DFT results

W2MoCrN4 in P-6m2, (11-20) surface, 5.6 Å film | HSE06 | theoretical bandgap 0.0 eV
Cu4Ge2SeS5 in P1 | SevenNet-0+D3(BJ) (machine-learned potential) | incompressibility 77 GPa